| Crystal | Space group | System | Theory | Remark | Result |
|---|---|---|---|---|---|
| CuGaGeZr | P4/nmm | neutral H_i, supercell size: 32 atoms | LDA | - | near-Fermi-level density of states (DOS, window half-width ≈ 0.4 eV) 0.450 states/eV per atom |
| orthorhombic NiGe | Pnma | (010) surface, 5.1 Å film | r2SCAN | - | E_vac − E_F 4.55 eV |
| KTl | Cmce | neutral Tl vacancy (4-fold site), 24-atom cell | HSE06 | - | calculated gap between the highest occupied and lowest unoccupied levels 0.000 eV |
| Hg6MgTe7 | Cm | As_Te (site 7 of 7), sublattice concentration 1/21 | vdW-DF3-opt1 | - | substitution energy 0.82 eV |
| Hf2S6Sn | P-31m | 2D sheet, thickness of 3 layers | r2SCAN+D3(BJ) | - | VBM depth below vacuum 6.85 eV |
| Bi3S4Sb3Te5 | P1 | 2D sheet, 1 layer thick | sX-LDA | doubtful | VBM depth below vacuum 5.67 eV |
| (010)-oriented C4HfMoTi2 surface | C2/m | 6.2 Å slab | r2SCAN | - | near-Fermi-level density of states (DOS, window half-width ≈ 0.2 eV) 0.343 states/eV per atom |
| S8Sn2TaTi | P2/m | 2D sheet, 1 layer thick | r2SCAN+D3(BJ) | doubtful | E_vac − E_F 5.77 eV |
| IrYZn4 | F-43m | neutral V_Ir, vs. pure elements, 24 atoms/cell | BLYP | doubtful: it includes the strain energy of another functional's geometry | ΔE_f 2.38 eV |
| In5Ir | Pmma | neutral V_In (site 1 of 4), supercell size: 24 atoms | MVS | - | near-Fermi-level density of states (DOS, window half-width ≈ 0.4 eV) 0.407 states/eV per atom |
| (101)-oriented Ag4Ca5Zn surface | P4/mmm | 10.7 Å slab | r2SCAN | - | γ_surf 0.86 J m-2 |
| AgAl6Cu2Ni | P3m1 | Fe_Ni, sublattice concentration 1/4 | r2SCAN+rVV10 | doubtful: it includes the strain energy of another functional's geometry | substitution energy 0.59 eV |
| AlBa2O6Sb | Fm-3m | Cd_Al, sublattice concentration 1/4 | PBEsol | - | calculated largest gap near E_F 1.626 eV; calculated gap between the highest occupied and lowest unoccupied levels 0.000 eV |
| P2Sb2Ti | Amm2 | - | PBEsol | - | mass per unit volume 5.618 g/cm³; ⟨d_NN⟩ 2.522 Å; unit-cell edge length a 3.312 Å; length of lattice vector b 11.21 Å; length of lattice vector c 5.628 Å; P–neighbour distance averaged over the 2 closest atoms 2.464 Å |
| (010)-oriented BeGeN2 surface | Pna2_1 | 8.9 Å slab | vdW-DF2 | - | E_vac − E_CBM 3.93 eV |
| BaCuIrRh | R3m | - | PBEsol | - | elastic stiffness coefficient c12 98.33 GPa; elastic stiffness coefficient c13 18.73 GPa; elastic stiffness coefficient c33 126.5 GPa; elastic stiffness coefficient c44 9.79 GPa; largest on-site spin moment 0.344 μB; Poisson's ratio from the Hill-averaged bulk and shear moduli 0.329 |
| Ba2Sc2O5 | Cm | F substituting for O (4-fold site), 1 in 20 | HSE06 | - | unit-cell edge length a 8.434 Å; length of lattice vector b 16.34 Å; length of lattice vector c 5.947 Å; volume change per atom 0.082 % |
| ZrPdAs | P63/mmc | Zn substituting for Pd, 1 in 12 | r2SCAN | - | unit-cell edge length a 4.200 Å; length of lattice vector c 13.99 Å; average nearest-neighbor distance at the 3-coordinate dopant site 2.437 Å; volume change per atom -0.722 % |
| (10-10)-oriented GaHf6P2 surface | P-62m | 18.5 Å slab | PBEsol | - | γ_surf 2.03 J m-2 |
| Ga6Al4As5P3Sb2 | C2 | - | r2SCAN | - | m_h* (harmonic average over directions) 0.212 mₑ; E_mix (ref. Ga3Al2P4Sb and Ga3Al2As4Sb, both Imm2) 3.928 meV per atom |
| Cd3HgS6Zn2 | P3m1 | P_S (site 5 of 6), sublattice concentration 1/18 | r2SCAN+rVV10 | - | substitution energy 2.26 eV |
| Bi3SbTe6 | P2_1/m | - | PBEsol | - | minimum optical phonon frequency ω_min at the Γ point (imaginary modes negative) 16.22 1/cm |
| S3Zr2 | C2/m | - | optB88-vdW | - | near-Fermi-level density of states (DOS, window half-width ≈ 0.4 eV) 0.425 states/eV per atom |
| CuIrNiS4 | Imma | Nb_Ir, sublattice concentration 1/4 | r2SCAN | - | substitution energy -1.81 eV |